First-principles data

| Formula | System | Theory | Remark | Surface stress along the cell's 5.01 Å edge (positive if tensile) [N/m] | Surface stress perpendicular to the cell's 5.01 Å edge (positive if tensile) [N/m] | Magnitude of the shear surface stress along the cell's 5.01 Å edge [N/m] |
|---|---|---|---|---|---|---|
| Pca2_1 HfO₂ (101) slab in vacuum (12 cation layers) | polar axis [001], adsorbed species: OH⁻ (positive face) and H⁺ (negative face), 1 each per 36 Å² | r2SCAN+rVV10 | not checked against measurements | 0.48 | 5.68 | 1.51 |